Calculated properties

Compound  Functional  Interfacial separation [Å]
Ir(111)/SnO2-terminated cubic perovskite-type BaSnO₃(001)  r2SCAN+rVV10  2.16
CuZn(110)/rock salt-type BaO(001)  r2SCAN+rVV10  2.76
RuAl(110)/tugarinovite-type MoO₂(010)  r2SCAN+rVV10  1.39
Sn(100)/Al₂O₃(0001) (corundum type)  r2SCAN+rVV10  2.46
Ru(0001)/TiO2-terminated cubic perovskite-type SrTiO₃(001)  r2SCAN+rVV10  2.04
Rh(111) on CaZrO3(001) (orthorhombic perovskite structure)  r2SCAN+rVV10  1.77
Ni(001)/baryte-type BaSO₄(001)  r2SCAN+rVV10  2.10
Ag(001)/B-type pentoxide-type Ta₂O₅(111)  r2SCAN+rVV10  2.04
Ni(001)/M′-fergusonite-type YTaO₄(010)  r2SCAN+rVV10  1.91
Nb(110)/Ru-terminated caesium chloride-type RuSi(111)  r2SCAN+rVV10  1.96
Ti(0001)/MoSi-terminated A15-type Mo₃Si(001)  r2SCAN+rVV10  2.09
Pd(111)/B-type pentoxide-type Ta₂O₅(110)  r2SCAN+rVV10  2.02